DFT results

When rhombohedral copper rhodium oxide (CuRh3O6) [R3, #146] is calculated with r2SCAN+U, the average volume per atom is 10.4 Å³ per atom.